- IO₈PaS₂ (P3̄m1): r2SCAN shifted to the HSE06 gap+SOC ordinary-ray index of refraction at a wavelength of 589 nm 1.92, refractive index at 589 nm for light polarized along c 2.04
- CsKPtF6 (P-31c): r2SCAN shifted to the HSE06 gap+SOC ordinary-ray index of refraction at a wavelength of 589 nm 1.48, refractive index at 589 nm for light polarized along c 1.47
- AsLiRa (P6₃/mmc): r2SCAN+rVV10 shifted to the HSE06 gap ordinary-ray index of refraction at a wavelength of 589 nm 3.65, refractive index at 589 nm for light polarized along c 3.53
- Bi₂S₄Sr₃Te₂ (R3̄m): r2SCAN+rVV10 shifted to the HSE06 gap ordinary-ray index of refraction at a wavelength of 589 nm 3.83, refractive index at 589 nm for light polarized along c 3.36